Simulation summary

Crystal; Space group; Case; Method; Remark; Result
Co3B7O13I; R3c; at T = 300 K; r2SCAN+U; -; "percentage ratio of third-order to harmonic forces under classical thermal sampling 10; % of heat-carrying phonon scattering from 4ph processes 6; coherences' conductivity κC as a percentage of total lattice thermal conductivity 10"
CaP2S6; C2/c; at T = 600 K; r2SCAN meta-GGA; -; "percentage ratio of third-order to harmonic forces under classical thermal sampling 24; % of heat-carrying phonon scattering from 4ph processes 26; coherences' conductivity κC as a percentage of total lattice thermal conductivity 43"
K2PtCl6-type TiRb2Cl6; -; at T = 300 K; r2SCAN+rVV10; -; "percentage ratio of third-order to harmonic forces under classical thermal sampling 21; % of heat-carrying phonon scattering from 4ph processes 22; coherences' conductivity κC as a percentage of total lattice thermal conductivity 22"
LaY3Se6; P21/m; at 600 K; r2SCAN+rVV10; -; "percentage ratio of third-order to harmonic forces under classical thermal sampling 25; % of heat-carrying phonon scattering from 4ph processes 9; coherences' conductivity κC as a percentage of total lattice thermal conductivity 21"
9R-BaSiO3; -; at T = 300 K; r2SCAN meta-GGA; -; "percentage ratio of third-order to harmonic forces under classical thermal sampling 12; % of heat-carrying phonon scattering from 4ph processes 6; coherences' conductivity κC as a percentage of total lattice thermal conductivity 15"
Al7BN8; Cm; at T = 600 K; r2SCAN meta-GGA; -; "percentage ratio of third-order to harmonic forces under classical thermal sampling 16; % of heat-carrying phonon scattering from 4ph processes 7"
MnMg6Se8; Fm-3m; at T = 300 K; r2SCAN meta-GGA; -; "percentage ratio of third-order to harmonic forces under classical thermal sampling 21; % of heat-carrying phonon scattering from 4ph processes 7; coherences' conductivity κC as a percentage of total lattice thermal conductivity 9"
AlScSr2O5; Cmc21; at T = 600 K; r2SCAN meta-GGA; -; "percentage ratio of third-order to harmonic forces under classical thermal sampling 23; % of heat-carrying phonon scattering from 4ph processes 10; coherences' conductivity κC as a percentage of total lattice thermal conductivity 20"
beta-ZnPrPO; -; at T = 600 K; r2SCAN meta-GGA; -; "percentage ratio of third-order to harmonic forces under classical thermal sampling 26; % of heat-carrying phonon scattering from 4ph processes 12; coherences' conductivity κC as a percentage of total lattice thermal conductivity 5"
Sn4MgTe5; R-3m; at T = 300 K; r2SCAN+rVV10; These force constants put the top of the spectrum at 202 cm⁻¹, where frozen waves give 222, so the fit is doubtful; "percentage ratio of third-order to harmonic forces under classical thermal sampling 26; % of heat-carrying phonon scattering from 4ph processes 18; coherences' conductivity κC as a percentage of total lattice thermal conductivity 35"
FeNa4O3; Cc; at T = 300 K; r2SCAN+U; -; "percentage ratio of third-order to harmonic forces under classical thermal sampling 25; % of heat-carrying phonon scattering from 4ph processes 15; coherences' conductivity κC as a percentage of total lattice thermal conductivity 26"
SnBaS2; Pm; at T = 300 K; r2SCAN+rVV10; -; "percentage ratio of third-order to harmonic forces under classical thermal sampling 22; % of heat-carrying phonon scattering from 4ph processes 9; coherences' conductivity κC as a percentage of total lattice thermal conductivity 3"